Computed values

When S on N's site next to a vacancy of Ga in wurtzite GaN [P63mc] (charge 0, spin 1, about C1 symmetry, nucleus: Ga with 4 N at 1.92 to 1.95 Å, 1.94 Å from the atom with the most spin) is calculated with r2SCAN on HSE06 geometries (remark: the isotropic part lacks core polarization; in a test radical the isotropic part was over 25% off the all-electron value), the Fermi contact term for ⁶⁹Ga is -50.2 MHz and the dipolar hyperfine coupling T(⁶⁹Ga) (A∥ = A_iso + 2T) is 1.58 MHz.